DFT results

Task: estimate the r²SCAN+rVV10 result for GeAs₂Te₂ in R3̄m.
Answer: volume 25.5 Å³/atom

Task: estimate the DFT-r2SCAN result for Cu₇Ag in Pmmm.
Answer: total magnetic moment per atom 0.00 μB/atom